Computed values

InAgTi2O6 [I-42m]; r2SCAN meta-GGA; a 5.364 Å; cell length c 7.712 Å; mass per unit volume 6.202 g/cc; mean nearest-neighbour (NN) spacing 2.037 Å
trigonal Zr2Pt3S2Se8 [P-3m1]; PBE+D3(BJ); a 3.718 Å; cell length c 26.90 Å; mass per unit volume 7.548 g/cc; mean nearest-neighbour (NN) spacing 2.551 Å; shortest Pt–X distance (X in the first shell) 2.508 Å; longest Pt bond length in the first coordination shell 2.517 Å
hexagonal TiCo [P-6m2]; DFT (PBEsol); a 2.821 Å; cell length c 3.756 Å; mass per unit volume 6.849 g/cc; mean nearest-neighbour (NN) spacing 2.486 Å; shortest interatomic distance involving Co 2.486 Å
trigonal In2Al3BN6 [P3m1]; DFT (PBE); a 3.189 Å; cell length c 15.80 Å; mass per unit volume 4.836 g/cc; mean nearest-neighbour (NN) spacing 1.852 Å
BaSrZr2O6 [Pmm2], -3% uniaxial strain along [001]; DFT (PBEsol); a 4.177 Å; b-axis length 8.352 Å; cell length c 4.048 Å; mass per unit volume 5.919 g/cc; mean nearest-neighbour (NN) spacing 2.222 Å; average transverse strain 0.628 %
orthorhombic GeSnSSe [Amm2], P = 6 GPa; r2SCAN meta-GGA; a 3.906 Å; b-axis length 3.961 Å; cell length c 10.87 Å; mass per unit volume 5.972 g/cc; mean nearest-neighbour (NN) spacing 2.529 Å; mean bond length between the Ge site and its 5 nearest neighbours 2.690 Å
hexagonal Lu2MoN2O2 [P-6m2], P = 2.5 GPa; DFT (PBE); a 3.324 Å; cell length c 9.596 Å; mass per unit volume 9.150 g/cc; mean nearest-neighbour (NN) spacing 2.147 Å
monoclinic Y4AsO4Cl [P2/m], [010] axis strained uniaxially by +0.5%; r2SCAN meta-GGA; a 6.596 Å; b-axis length 3.859 Å; cell length c 6.775 Å; mass per unit volume 5.104 g/cc; mean nearest-neighbour (NN) spacing 2.380 Å; shortest Y–X distance (X in the first shell) 2.232 Å
monoclinic TaMoSe4 [Cm]; PBE+D3(BJ); a 12.55 Å; b-axis length 3.358 Å; cell length c 5.830 Å; mass per unit volume 8.107 g/cc; mean nearest-neighbour (NN) spacing 2.552 Å; conventional unit cell angle β 98.88 °
Si2GeSn [Pm]; DFT (PBE); a 7.132 Å; b-axis length 4.122 Å; cell length c 7.166 Å; mass per unit volume 4.133 g/cc; mean nearest-neighbour (NN) spacing 2.451 Å; conventional unit cell angle β 109.2 °
monoclinic TaIrO4 [P21/c], P = 10 GPa; r2SCAN meta-GGA; a 4.944 Å; b-axis length 4.907 Å; cell length c 4.921 Å; mass per unit volume 12.16 g/cc; mean nearest-neighbour (NN) spacing 1.994 Å; shortest Ta–X distance (X in the first shell) 1.977 Å
cubic Laves phase CaPd2, P = 8 GPa; r2SCAN meta-GGA; a 7.515 Å; mass per unit volume 7.917 g/cc; mean nearest-neighbour (NN) spacing 2.810 Å; shortest Pd–X distance (X in the first shell) 2.657 Å; longest Pd bond length in the first coordination shell 2.657 Å; relative volume change -6.323 % [measured: CaPd2 (MgCu2 type, Fd-3m) at ambient pressure: a = 7.65 Å]
PdNi3Si4 [Pm], +1% uniaxial strain along [001]; DFT (PBEsol); a 5.211 Å; b-axis length 3.368 Å; cell length c 5.728 Å; mass per unit volume 6.523 g/cc; mean nearest-neighbour (NN) spacing 2.301 Å; shortest Si–X distance (X in the first shell) 2.237 Å
orthorhombic Pt2GeSi [Pmc21], (001) plane strained biaxially by -3%; r2SCAN meta-GGA; a 3.551 Å; b-axis length 5.870 Å; cell length c 5.916 Å; mass per unit volume 13.22 g/cc; mean nearest-neighbour (NN) spacing 2.426 Å; shortest Pt–X distance (X in the first shell) 2.408 Å
orthorhombic In2CrF5 [Cmcm]; PBE+U; a 9.822 Å; b-axis length 8.718 Å; cell length c 7.703 Å
orthorhombic NbMo [Cmmm], (001) plane strained biaxially by -2%; DFT-LDA; a 3.113 Å; b-axis length 4.423 Å; cell length c 4.557 Å; mass per unit volume 9.998 g/cc; mean nearest-neighbour (NN) spacing 2.704 Å; shortest Nb–X distance (X in the first shell) 2.704 Å